Simulation summary

Formula	Symmetry	Theory	Remark	Na2CdTiO4–Li2CdTiO4 mixing energy (I-4 endmembers as reference) [meV per atom]
NaLiCdTiO4	I-4, tetragonal	DFT-HSE06	doubtful: it includes the strain energy of another functional's geometry	-0.294